B1 Re3 (Cmcm, #63) / AM05 / density of electronic states g(E) within roughly 0.2 eV on either side of the Fermi level 0.546 states/eV per atom
Bi1 S3 Sb1, isolated sheet / DFT-PBE / electron affinity χ 5.28 eV
F6 K1 Mn1 Tl2 (P-1, #2) / PBE+U / ΔEf -2.59 eV/atom
B4 magnesium monoxide / DFT-r2SCAN / lowest zone-center optical phonon frequency (negative if imaginary) 197.5 cm^-1 / average ε∞ 2.820 [lab value: MgO (cubic, Fm-3m): electronic permittivity = 2.964]
In1 N4 Sc2 Y1 (I-4m2, #119), +1.2% biaxial strain in the (110) plane / DFT-PBE / unit-cell edge length a 4.692 Å / c 9.449 Å / crystal density 5.582 g/cm3 / average nearest-neighbor distance 2.283 Å / shortest center-to-vertex distance in the Sc coordination polyhedron 2.241 Å / maximum distance from Sc to its first-shell neighbors 2.349 Å
Cs1 Fe1 S2 (Immm, #71), +1.5% uniaxial strain along [010] / PBE0 / computed E_gap 3.41 eV
V2N (divanadium nitride) (I41/amd, #141) / PET-MAD-S 1.6 (machine-learned potential) / B0 242 GPa
ordered SnS1.5Se0.5, isolated sheet / DFT (LDA) (remark: doubtful: the cells may differ in a second way, such as a distortion that only some of them made, so their differences needn't come from the stated change) / electron affinity χ 5.74 eV
ordered SnS0.25Se1.75 (P3m1, #156) / PBE+D3(BJ) / ΔEf -0.19 eV/atom
C3 Ge4 Pb1 (P3m1, #156) / PET-OMAD-S (machine-learned potential) / ΔEf 0.80 eV/atom
Se1 Sn1 Te1, isolated sheet / DFT-PBEsol / electron work function 5.29 eV
Hf3 S4 Se4 Zr1 (P3m1, #156), +2.4% biaxial strain in the (0001) plane / DFT-PBE / hole conductivity effective mass (directional harmonic mean) 0.600 m₀
Ge1 Sb1 Sc1 Se4 (I-4m2, #119), -2.4% uniaxial strain along [001] / DFT-PBEsol / mean ε_trans 0.172 %
Al4AsPSb2 (P1) / PET-OMat-S (machine-learned potential) / B0 59 GPa
ordered CdSe0.5Te0.5 (P-4m2, #115), +2% biaxial strain in the (001) plane / DFT-PBEsol / out-of-plane strain ε⊥ for the (001) orientation -2.910 %
GaSc2N3 (P3m1) / DFT (LDA) / cell volume per atom 13.0 Å³/atom
spinel ZnIn2O4 (Fd-3m) / DFT-PBEsol (remark: without LO-TO splitting) / highest-frequency Γ mode without LO–TO splitting 575 cm^-1
InGaAlP3 (P3m1) / DFT-PBEsol / lowest zone-center optical phonon frequency (negative if imaginary) 57.06 cm^-1
Ga2 Li2 S1 Se3 (Cm, #8) / rSCAN / computed E_gap 0.23 eV
Ru1 W3 (P2/m, #10) / DFT-PBE / cell volume per atom 15.6 Å³/atom
zinc blende Si0.5Ge0.5 (F-43m, #216), +1.8% shear strain between [110] and [001] / MACE-MPA-0 (machine-learned potential) / strain energy Es 1.191 meV per atom / shear stress component 0.982 GPa
Fe3CoSb8O16 (C222) / PBE+U / net spin moment 0.04 μB per atom
Al (aluminium) / DFT-PBE / B0 79 GPa [lab value: bulk modulus = 72.2 GPa (fcc, 298 K)]
Ga2 In1 N6 Sc3 (P3m1, #156) / r2SCAN+rVV10+SOC / cell volume per atom 10.8 Å³/atom
Ge1 Mo1 Si7 W3 (I4mm, #107) / DFT-PBE / computed E_gap 0.00 eV
Al2 Ge1 O7 Si1 (Cm, #8) / DFT-PBEsol / crystal density 3.833 g/cm3 / average nearest-neighbor distance 1.705 Å / unit-cell edge length a 6.354 Å / lattice parameter b 7.837 Å / c 4.925 Å / conventional unit cell angle β 109.6 deg
Fe4 Mn1 O8 Ti1 (Imm2, #44) / PBE+U / cell volume per atom 11.5 Å³/atom
Br2 Cd1 Hg1 I2 (P-4m2, #115), -1.5% biaxial strain in the (001) plane / PBE+D3(BJ) / computed minimum direct band gap 1.222 eV
Mo2 S3 Se5 W2 (P3m1, #156), -0.75% biaxial strain in the (0001) plane / DFT-PBEsol / computed E_gap 0.64 eV
K2TeBr6 (potassium hexabromotellurate(IV)) (Fm-3m, #225), at 2 GPa / HSE06@PBE (remark: doubtful: the step to a band edge, which was taken from another method's bands, may not hold here) / computed minimum direct band gap 2.690 eV
Bi1 O6 Pb2 Ta1 (Amm2, #38), +3.38% shear strain between [001] and [100] / SevenNet-0+D3(BJ) (machine-learned potential) / strain energy Es 0.190 meV per atom / shear stress component 0.154 GPa
Rb6O2ClI (P4/mmm) / MACE-MPA-0 (machine-learned potential) / elastic tensor component C44 9.62 GPa